First-principles data

[ωB97M-V/SMD//B3LYP-D4] water-induced Zr–O bond scission in aqueous Zr(OH)3-OZr(OH)3 (a molecular model of ZrO2), model with 6 extra explicit waters, bond hydrolysis in pure water (remark: this method missed its lab check; the change with temperature is unreliable; the metal has fewer neighbors than in many solids, so may react far more easily than its film; the metal may hold too few waters; ωB97M-V's barriers on metals are below measured ones; forms with a further bridge, which can be much lower, were left out): Gibbs energy barrier at 80 °C (largest rise from the reactants or any minimum reached first) = 47.6 kJ/mol, log10 of the Eyring rate per bond in s⁻¹ (80 °C, in pure water) = 5.8, Gibbs energy barrier at 160 °C (largest rise from the reactants or any minimum reached first) = 49.7 kJ/mol, log10 of the Eyring rate per bond in s⁻¹ (160 °C, in pure water) = 7.0
[ωB97M-V/SMD//B3LYP-D4] aqueous cleavage of the Si-O bond of Si(CH3)(OH)2-OSiH3 (a cluster model of a low-k organosilicate) by H2O2 (keeping its O-O bond), associative pathway, 3 additional explicit waters, etchant concentration 1 mol/L (remark: this method missed its lab check; the change with temperature is unreliable): Gibbs energy barrier at 80 °C (largest rise from the reactants or any minimum reached first) = 113.6 kJ/mol, log10 of the Eyring rate per bond in s⁻¹ (80 °C, 1 mol/L of etchant) = -3.9
[ωB97M-V/SMD//B3LYP-D4] aqueous cleavage of the In-O bond of In(OH)2(H2O)-OSn(OH)3 (a cluster model of an oxide of In, Ga, Zn or Sn, such as IGZO or ITO) by water, model with 3 extra explicit waters, bond hydrolysis in pure water (remark: this method missed its lab check; the change with temperature is unreliable; the metal has fewer neighbors than in many solids, so may react far more easily than its film; the metal may hold too few waters; ωB97M-V's barriers on metals are below measured ones; forms with a further bridge, which can be much lower, were left out): Gibbs energy barrier at 80 °C (largest rise from the reactants or any minimum reached first) = 49.3 kJ/mol, log10 of the Eyring rate per bond in s⁻¹ (80 °C, in pure water) = 5.6, Gibbs energy barrier at 160 °C (largest rise from the reactants or any minimum reached first) = 51.0 kJ/mol, log10 of the Eyring rate per bond in s⁻¹ (160 °C, in pure water) = 6.8
[ωB97M-V/SMD//B3LYP-D4] reaction in which H2SO5 oxidises the Ge–Ge bond of the germanium model fragment GeH(OH)2-GeH3 in an aqueous medium, multi-step oxidation pathway, 3 extra explicit waters, 1 mol L⁻¹ pre-associated etchant (remark: this method missed its lab check; the change with temperature is unreliable; B3LYP-D4 and ωB97M-V disagree, so the saddle may be misplaced; probably too high, as this functional overestimates saddles with a long O-O bond; ωB97M-V's barriers for Ge and SiGe are far above those from measured etch rates): Gibbs energy barrier at 80 °C (largest rise from the reactants or any minimum reached first) = 110.0 kJ/mol, log10 of the Eyring rate per bond in s⁻¹ (80 °C, 1 mol/L of preassociated etchant) = -3.4, Gibbs energy barrier at 130 °C (largest rise from the reactants or any minimum reached first) = 120.1 kJ/mol, log10 of the Eyring rate per bond in s⁻¹ (130 °C, 1 mol/L of preassociated etchant) = -2.6
[ωB97M-V/SMD//B3LYP-D4] aqueous oxidation of the Si-C bond in Si(OH)F2-CH2SiH3, a cluster model of SiC or SiCO, by the HO2⁻ anion, 1 M etchant, +3 explicit H2O, multi-step oxidation (remark: this method missed its lab check; the change with temperature is unreliable; B3LYP-D4 and ωB97M-V disagree, so the saddle may be misplaced; probably too high, as this functional overestimates saddles with a long O-O bond): Gibbs energy barrier at 80 °C (largest rise from the reactants or any minimum reached first, even off the path) = 120.6 kJ/mol, log10 of the Eyring rate per bond in s⁻¹ (80 °C, 1 mol/L of etchant) = -5.0
[ωB97M-V/SMD//B3LYP-D4] the aqueous cleavage of the In-O bond of InCl2(H2O)-OIn(OH)2(H2O) (a cluster model of In2O3) by H2O2 (keeping its O-O bond), 3 further explicit waters, etchant at 1 mol/L, a path on which the metal first binds the new group (remark: this method missed its lab check; the change with temperature is unreliable; the metal has fewer neighbors than in many solids, so may react far more easily than its film; the metal may hold too few waters; ωB97M-V's barriers on metals are below measured ones; forms with a further bridge, which can be much lower, were left out): Gibbs energy barrier at 80 °C (largest rise from the reactants or any minimum reached first) = 38.9 kJ/mol, log10 of the Eyring rate per bond in s⁻¹ (80 °C, 1 mol/L of etchant) = 7.1
[ωB97M-V/SMD//B3LYP-D4] breaking of the Ge-O bond in a cluster model of GeO2, Ge(OGeH3)2(OH)-OGeH3, on reaction with F⁻ in the aqueous phase, associative pathway, 3 additional explicit waters, etchant concentration 1 mol/L (remark: this method missed its lab check; the change with temperature is unreliable): Gibbs energy barrier at 80 °C (largest rise from the reactants or any minimum reached first) = 84.5 kJ/mol, log10 of the Eyring rate per bond in s⁻¹ (80 °C, 1 mol/L of etchant) = 0.4
[ωB97M-V/SMD//B3LYP-D4] acidic In–P hydrolysis (cluster: In(OH)2(H2O)-PH2, model for: InP, etchant: aq. H3O⁺), hydrolysis in 1 M etchant with 2 extra explicit solvent waters (remark: this method missed its lab check; the change with temperature is unreliable; the metal has fewer neighbors than in many solids, so may react far more easily than its film; the metal may hold too few waters; ωB97M-V's barriers on metals are below measured ones): Gibbs energy barrier at 80 °C (largest rise from the reactants or any minimum reached first) = 92.1 kJ/mol, log10 of the Eyring rate per bond in s⁻¹ (80 °C, 1 mol/L of etchant) = -0.8, Gibbs energy barrier at 160 °C (largest rise from the reactants or any minimum reached first) = 93.7 kJ/mol, log10 of the Eyring rate per bond in s⁻¹ (160 °C, 1 mol/L of etchant) = 1.7
[ωB97M-V/SMD//B3LYP-D4] wet-etch step in which H3PO4 in water breaks the Zn-Se bond of the ZnSe cluster model Zn(OH)(H2O)2-SeH, 3 additional explicit water molecules, 1 M etchant, pathway in which the metal first binds the incoming group (remark: this method missed its lab check; the change with temperature is unreliable; the metal has fewer neighbors than in many solids, so may react far more easily than its film; the metal may hold too few waters; ωB97M-V's barriers on metals are below measured ones): Gibbs energy barrier at 80 °C (largest rise from the reactants or any minimum reached first) = 46.8 kJ/mol, log10 of the Eyring rate per bond in s⁻¹ (80 °C, 1 mol/L of etchant) = 5.9, Gibbs energy barrier at 160 °C (largest rise from the reactants or any minimum reached first) = 46.3 kJ/mol, log10 of the Eyring rate per bond in s⁻¹ (160 °C, 1 mol/L of etchant) = 7.4